rhombohedral Hf6Pd4Pt3Ge4As3 (space group R3, rhombohedral)
functional: r²SCAN
volume: 20 Å³ per atom

orthorhombic Cr2VMo2O12 (space group Pbcn, orthorhombic)
functional: r²SCAN
remark: the magnetic order is undecided
largest atomic moment: 1.94 μB
magnetisation: 0.00 T
size of the spin polarisation at Fermi level: 0.00 %
lead of parallel spins over the best other order: -4 meV per magnetic atom

monoclinic CaLaMgTaO6 (space group Pc, monoclinic)
functional: r²SCAN
density: 6.47 g/cm³
energy above competing phases: -23 meV/atom
cohesive energy: 6.67 eV/atom

NpB6O12 (space group C2/c)
functional: r2SCAN+rVV10
remark: the magnetic order is undecided
net moment: 0.1 μB per atom